Calculated properties

formula & system & method & remark & log10(k$_{forward}$ [s⁻¹]), ZPE included, at 125 °C & log10(k$_{forward}$ [s⁻¹]), ZPE included, at 400 °C \\
\hline
a Si dangling bond (backed by two Ge and one O) near the interface of HfO2/SiO2 on Si0.75Ge0.25(001) strained to Si & 0.4 Å into the Si0.75Ge0.25 from interface 4, the lower (001) face of Si0.75Ge0.25 against SiO2, total charge 0, reaction: Si-H + HF → Si-F + H2 & r2SCAN+rVV10 + transition-state theory with a kT/h prefactor & one path at one site in one model; not checked against measurements & -10.1 & -0.5 \\